Simulation summary

the aqueous oxidation of the Si-Si bond of Si(SiH3)F2-SiH3 (a cluster model of silicon) by H2SO5 (3 further explicit waters, etchant at 1 mol/L, its parts already together, multistep oxidation) was studied in ωB97M-V/SMD//B3LYP-D4 (remark: this method missed its lab check; a structure keeps a stray imaginary mode), where its Gibbs free energy of association of the separated reactants into the reactant complex at 25 °C equals 21.7 kJ mol⁻¹.
the gas-phase dissociation ZnMe(SiCl3) → ZnMe + SiCl3 was studied in B2GP-PLYP-D3(BJ)//ωB97X-D3(BJ) (remark: not checked against measurements), where its dissociation energy at 0 K equals 3.07 eV.